Simulation summary

Formula & Space group & Method & Volume [Å³/atom] \\
\hline
Ga$_5$AlN$_4$P$_2$ & R3, rhombohedral & DFT (r2SCAN) & 13.9 \\